At the HSE06 hybrid DFT level, ordered TiIn0.5Al0.5 in P4/mmm shows an atomic volume of 17.4 Å^3/atom. At the rev-vdW-DF2 level, LiH3NI in P21 shows an atomic volume of 15.9 Å^3/atom.